Simulation summary

With PBE, we obtain for Ni2Ge (Pnma) an a-axis lattice constant of 5.158 Å, a lattice parameter b of 3.839 Å and a cell length c of 7.274 Å.
With PBE+D3(BJ), we obtain for monoclinic Y2Te5 (P2_1/m) an a-axis lattice constant of 4.330 Å, a lattice parameter b of 4.314 Å and a cell length c of 21.56 Å.
With PBE, we obtain for rhombohedral Hf3Zr2N5 (R-3m) an a-axis lattice constant of 3.224 Å and a cell length c of 39.49 Å.
Calculations on a C_N center (next to 1 Si) in rhombohedral ZnSiN2 (R3m) (doped with 7.14% carbon, biaxially strained by -1.2% in the ordered crystal's own (0001) plane) with PBEsol yield an a-axis lattice constant of 3.022 Å, a cell length c of 15.67 Å, a mean distance between the dopant and the closest atom of 1.728 Å and a per-atom volume change ΔV/V0 of 0.647 %.
With r²SCAN, we obtain for Ge substituting for Si in CsCl-type RuSi (Pm-3m) (1 in 16) an a-axis lattice constant of 2.923 Å, an average distance from the dopant site to its 8 nearest neighbors of 2.560 Å and a per-atom volume change ΔV/V0 of 0.675 %.
Calculations on an In_Zr center in cubic perovskite BaZrO3 (1 out of 8) with PBE yield an a-axis lattice constant of 4.237 Å, an average distance from the dopant site to its 6 nearest neighbors of 2.177 Å and a per-atom volume change ΔV/V0 of 0.631 %.
Calculations on monoclinic In4GaP5 (Cm) with PBEsol yield an a-axis lattice constant of 7.094 Å, a lattice parameter b of 4.095 Å and a cell length c of 16.92 Å.
Calculations on a Ti_Nb center in hexagonal NbB2 (1 out of 8) with r²SCAN yield an a-axis lattice constant of 3.094 Å, a cell length c of 3.310 Å, an average distance from the dopant site to its 12 nearest neighbors of 2.415 Å and a per-atom volume change ΔV/V0 of -0.933 %.
With PBEsol, we obtain for a C_Ge center (site 3 of 3) in rhombohedral SnSi6Ge7 (R3) (1 out of 21) an a-axis lattice constant of 10.39 Å, a cell length c of 9.634 Å, an average distance from the dopant site to its 4 nearest neighbors of 2.046 Å and a per-atom volume change ΔV/V0 of -3.045 %.
Calculations on Be substituting for Al (site 1 of 7) in Al7P2As5 (R3m) (1 in 21) with r²SCAN yield an a-axis lattice constant of 3.955 Å, a cell length c of 67.93 Å, an average distance from the dopant site to its 4 nearest neighbors of 2.284 Å and a per-atom volume change ΔV/V0 of -1.127 %.
Calculations on orthorhombic PtNiCu2Al4 (Pmm2) with PBE yield an a-axis lattice constant of 3.023 Å, a lattice parameter b of 4.215 Å, a cell length c of 8.441 Å, a volumetric mass density of 7.547 g/cm3, a mean NN distance of 2.549 Å and an average distance between Ni and its 14 nearest neighbours of 2.751 Å.
Measurements on ZrS2 (hexagonal, P-3m1) find a density of 3.87 g/cm³. Calculations on orthorhombic ZrS2 (Pca2_1) with PBEsol yield an a-axis lattice constant of 6.376 Å, a lattice parameter b of 6.014 Å, a cell length c of 6.084 Å, a volumetric mass density of 4.423 g/cm3, a mean NN distance of 2.514 Å and an average distance between Zr and its 7 nearest neighbours of 2.604 Å.
With r²SCAN, we obtain for a Bi_Te center (next to 2 Ga) in orthorhombic AlGaS2Te (Imm2) (1 out of 6) an a-axis lattice constant of 7.088 Å, a lattice parameter b of 7.178 Å, a cell length c of 10.18 Å, an average distance from the dopant site to its 2 nearest neighbors of 2.706 Å and a per-atom volume change ΔV/V0 of 0.295 %.
With PBE, we obtain for monoclinic Ge6Si (Cm) an a-axis lattice constant of 7.013 Å, a lattice parameter b of 4.042 Å and a cell length c of 23.27 Å.
Calculations on Al2NP (Pmc21) with r²SCAN yield an a-axis lattice constant of 3.466 Å, a lattice parameter b of 6.040 Å, a cell length c of 5.618 Å, a volumetric mass density of 2.793 g/cm3, a mean NN distance of 2.025 Å and an average distance between P and its 4 nearest neighbours of 2.327 Å.
With PBEsol, we obtain for a Cu_Mg center in β-NaFeO2-type MgSiN2 (1 out of 8) an a-axis lattice constant of 5.251 Å, a lattice parameter b of 6.466 Å, a cell length c of 4.988 Å, an average distance from the dopant site to its 4 nearest neighbors of 2.067 Å and a per-atom volume change ΔV/V0 of -0.662 %.